Calculated properties

## MgYSi2 [Pnma]
DFT (r2SCAN) results
imaginary part of the interband dielectric function at 3 eV: 20
imaginary part of the interband dielectric function at 5 eV: 9.8

## InGeMoO6 [P4_2nm]
r²SCAN+U results
indium 5s occupation number per atom: 0.5
barycentre of the filled part of the In 5s band referenced to the valence band edge E_v: -5.63 eV
indium 5p occupation number per atom: 0.7
barycentre of the filled part of the In 5p band referenced to the valence band edge E_v: -4.16 eV
germanium 4s occupation number per atom: 0.6
barycentre of the filled part of the Ge 4s band referenced to the valence band edge E_v: -8.12 eV

## SnBa2GeN [P2_1/m]
r²SCAN+rVV10 results
single-crystal elastic constant C11: 94.6 GPa
single-crystal elastic constant C12: 19.0 GPa
single-crystal elastic constant C13: 24.7 GPa
single-crystal elastic constant C22: 86.9 GPa
single-crystal elastic constant C23: 27.3 GPa
single-crystal elastic constant C33: 66.7 GPa

## RhNiFeNb [Pmmm]
DFT (r2SCAN) results
interband ε_2 averaged over 800–2500 nm: 32